Computed values

formula; functional; remark; log10 of the forward rate constant in s⁻¹ (200 °C); log10 of the forward rate constant in s⁻¹ (300 °C); log10 of the forward rate constant in s⁻¹ (400 °C); log10 of the backward rate constant in s⁻¹ (300 °C, per site at unit coverages)
C2* → 2 C* on the Ru(0001) surface; harmonic transition-state theory on r²SCAN+rVV10//rev-vdW-DF2; the same calculation in rev-vdW-DF2 missed its lab check on barriers; 0.9; 3.0; 4.5; -4.5